Calculations on 1,3-butadiene adsorbed on bare Cu(111) (not dissociated, surface concentration 1.14E14 cm-2) with rev-vdW-DF2 yield a closest bonding distance of adsorbate C to surface Cu of 2.21 angstrom.